When CdZn2Fe9 (Cmmm) is calculated with DFT (r2SCAN) (remark: doubtful: it includes the strain energy of another functional's geometry), the ΔE_mix vs. P4/mmm Fe3Zn and P4/mmm Fe3Cd is 98.92 meV atom⁻¹.